{"formula": "Ca atom inserted into amorphous Si4O5N2", "case": "charge state 0, ground-state site in each structural model, averaged over models", "xc": "DD-PBE0 on r2SCAN geometries", "remark": "not checked against measurements; a learned potential made the glass", "solution energy with a gas-phase Ca atom as reference [eV]": -3.72}
{"formula": "low-density SiO2 glass", "case": "one HF molecule, deepest energy well in a single cell, centered 2.54 Å from the closest atom of the undisturbed matrix, with a closest contact of 1.64 Å between H and O", "xc": "rev-vdW-DF2 on r2SCAN+rVV10 geometries", "remark": "not checked against measurements; the glass is a bond-switching model", "solution energy E_sol (gas-phase reference, negative = bound) [eV]": -0.44}
{"formula": "tetragonal copper dialuminide (CuAl2)", "sg": "No. 140", "case": "iron substitutional on aluminum", "xc": "RPBE on r2SCAN geometries", "remark": "not checked against measurements", "Fe impurity formation energy, referenced to bulk Fe and bulk Al [eV]": 0.82}
{"formula": "hexagonal vanadium nitride (VN)", "sg": "No. 187", "case": "aluminum in an interstitial position", "xc": "RPBE on r2SCAN geometries", "remark": "not checked against measurements; a structure wasn't relaxed in its final electronic state", "solution energy of Al relative to bulk Al [eV]": 8.20}
{"formula": "K atom inserted into amorphous Ti37Al27C36", "case": "inserted into the largest voids, then relaxed, average over sites", "xc": "PBEsol on r2SCAN geometries", "remark": "not checked against measurements; a learned potential made the glass; the glass settled further at some sites", "solution energy relative to bulk K [eV]": 2.75}
{"formula": "trigonal tantalum hemicarbide (Ta2C)", "sg": "No. 164", "case": "nickel in an interstitial position", "xc": "optB86b-vdW on r2SCAN geometries", "remark": "not checked against measurements", "solution energy of Ni relative to bulk Ni [eV]": 3.43}
{"formula": "TiAl3", "sg": "I4/mmm", "case": "Ta on Ti's site, rich limits set by the pure elements or spontaneous vacancies, ignoring other compounds", "xc": "r2SCAN", "remark": "not checked against measurements", "E_sol(Ta), Ti-rich, μ_Ta = E_bulk(Ta) [eV]": 0.18, "E_sol(Ta), Al-rich, μ_Ta = E_bulk(Ta) [eV]": -1.55}
{"formula": "Sc atom inserted into amorphous Si3N4", "case": "+3 charge state, Fermi level at the middle of the gap, averaged over supercells using the most stable site in each", "xc": "HSE06 on r2SCAN geometries", "remark": "not checked against measurements; a learned potential made the glass; the guest binds to a flaw of the glass in some cells; the glass settled further in some cells", "solution energy with a gas-phase Sc atom as reference [eV]": -4.51}
{"formula": "cubic IrAl", "sg": "No. 221", "case": "V_Al–F complex, F coordinated by 8 Ir and 6 Al, vacancy formation energy included, F from HF releasing H2, removed Al referenced to elemental Al", "xc": "r2SCAN+rVV10 on rescaled r2SCAN geometries", "remark": "not checked against measurements; the real crystal is probably full of vacancies, unlike this ideal one", "solution energy E_sol excluding zero-point energy [eV]": 4.23, "solution energy with zero-point vibrational energy (ZPVE) evaluated at the r2SCAN level [eV]": 4.16}
{"formula": "hexagonal tantalum nitride (TaN)", "sg": "No. 187", "case": "carbon in an interstitial position, most stable site, C takes a site of N and pushes that atom out, C next to 1 N, host N displaced off the lattice sites, C taken from diamond", "xc": "r2SCAN", "remark": "not checked against measurements", "solution energy E_sol excluding zero-point energy [eV]": 5.93}
{"formula": "amorphous Ta2O5", "case": "one H2O molecule, at one cell's lowest site, centred 1.84 Å from the nearest atom of the undisturbed glass, closest contact H to O 1.55 Å", "xc": "rev-vdW-DF2 on r2SCAN+rVV10 geometries", "remark": "not checked against measurements; a learned potential made the glass; bonds of the glass change; for the intact gas, which may also react with the glass", "solution energy E_sol (gas-phase reference, negative = bound) [eV]": -0.99}
{"formula": "hexagonal vanadium aluminum carbide (V2AlC)", "sg": "No. 194", "case": "cobalt substitutional on carbon", "xc": "optB86b-vdW on r2SCAN geometries", "remark": "not checked against measurements", "heat of solution of cobalt (references: bulk Co, diamond-phase carbon) [eV]": 4.35}
{"formula": "low-density a-SiO2 with one extra Cu atom", "case": "charge state 0, ground-state site in each structural model, averaged over models", "xc": "DD-PBE0 on r2SCAN geometries", "remark": "not checked against measurements; the glass is a bond-switching model", "solution energy with a gas-phase Cu atom as reference [eV]": 0.50}
{"formula": "extra Ba atom in OSG (SiCOH) with a methyl group on every Si", "case": "charge state 0, ground-state site in each structural model, averaged over models", "xc": "PBEsol on r2SCAN geometries", "remark": "not checked against measurements; the glass is a bond-switching model", "solution energy relative to bulk Ba [eV]": 0.10, "solution energy with a gas-phase Ba atom as reference [eV]": -2.02}
{"formula": "Pt", "sg": "Fm-3m", "case": "interstitial Cl, most stable site, Cl next to 4 Pt, Cl taken from Cl2 gas", "xc": "r2SCAN", "remark": "not checked against measurements; run without spin, though r2SCAN would give the crystal moments; the small cell strains the interstitial, raising its energy", "solution energy E_sol excluding zero-point energy [eV]": 5.26, "solution energy E_sol including zero-point energy [eV]": 5.31}
{"formula": "Al2SiO5 in non-crystalline form", "case": "one H2O molecule, deepest energy well in a single cell, centered 2.22 Å from the closest atom of the undisturbed matrix, with a closest contact of 1.71 Å between H and O", "xc": "r2SCAN on r2SCAN+rVV10 geometries", "remark": "not checked against measurements; a learned potential made the glass; for the intact gas, which may also react with the glass", "solution energy E_sol (gas-phase reference, negative = bound) [eV]": -1.00}
{"formula": "cubic scandium trialuminide (Al3Sc)", "sg": "No. 221", "case": "lithium substitutional on aluminum, Δμi ≤ 0 and vacancy E_f ≥ 0 as the only bounds on the rich limits, no limits from other compounds", "xc": "optB86b-vdW on r2SCAN geometries", "remark": "not checked against measurements", "E_sol(Li), Al-rich, μ_Li = E_bulk(Li) [eV]": 0.25, "E_sol(Li), Sc-rich, μ_Li = E_bulk(Li) [eV]": -0.39}
{"formula": "cubic trinickel silicide (Ni3Si)", "sg": "No. 221", "case": "boron in an interstitial position, ground-state site, B–Ni coordination number 6, boron uptake from B2H6 with H2 evolution", "xc": "r2SCAN", "remark": "not checked against measurements", "solution energy E_sol excluding zero-point energy [eV]": 1.06, "solution energy E_sol including zero-point energy [eV]": 0.76}
{"formula": "trigonal ditantalum nitride (Ta2N)", "sg": "No. 162", "case": "silicon substitutional on nitrogen, most stable of the symmetry-inequivalent sites, chemical-potential limits from the pure elements or the onset of spontaneous vacancies, other compounds neglected", "xc": "RPBE on r2SCAN geometries", "remark": "not checked against measurements", "E_sol(Si), Ta-rich, μ_Si = E_bulk(Si) [eV]": 2.04, "E_sol(Si), N-rich, μ_Si = E_bulk(Si) [eV]": 4.39}
{"formula": "an extra Ru atom in amorphous silicon oxycarbide with 9% C and no H", "case": "charge +2, Fermi level at mid-gap, mean over cells' lowest sites", "xc": "PBEsol on r2SCAN geometries", "remark": "not checked against measurements; the glass is a bond-switching model; this method may prefer other sites", "solution energy relative to bulk Ru [eV]": 6.32, "solution energy with a gas-phase Ru atom as reference [eV]": -1.45}
{"formula": "porous low-k organosilicate glass (SiCOH) with two methyl groups per three Si atoms (simulated as Si27C18O45H54)", "case": "one N2 molecule, deepest energy well in a single cell, centered 3.17 Å from the closest atom of the undisturbed matrix, with a closest contact of 2.91 Å between N and H", "xc": "PBE0-D3(BJ) on r2SCAN+rVV10 geometries", "remark": "not checked against measurements; the glass is a bond-switching model", "solution energy E_sol (gas-phase reference, negative = bound) [eV]": -0.25}
{"formula": "cubic cobalt disilicide (CoSi2)", "sg": "No. 225", "case": "manganese substitutional on cobalt", "xc": "optB86b-vdW on r2SCAN geometries", "remark": "not checked against measurements", "Mn impurity formation energy, referenced to bulk Mn and bulk Co [eV]": 1.38}
{"formula": "Nb", "sg": "Im-3m", "case": "interstitial O, most stable site, O next to 6 Nb, O taken from O2 gas", "xc": "RPBE on rescaled r2SCAN geometries", "remark": "the same calculation in r2SCAN missed its lab check on heats of solution", "solution energy E_sol excluding zero-point energy [eV]": -3.40, "solution energy with zero-point vibrational energy (ZPVE) evaluated at the r2SCAN level [eV]": -3.37}
{"formula": "organosilicate glass (SiCOH) with one methyl group to three Si (modelled as Si30C10O55H30)", "case": "one CO2 molecule, at one cell's lowest site, centred 2.47 Å from the nearest atom of the undisturbed glass, closest contact C to H 2.62 Å", "xc": "rev-vdW-DF2 on r2SCAN+rVV10 geometries", "remark": "not checked against measurements; the glass is a bond-switching model", "solution energy E_sol (gas-phase reference, negative = bound) [eV]": -0.32}